* CsRbBr2F2 (Cmcm): PET-MAD-S 1.6 (machine-learned potential) bulk modulus 21 GPa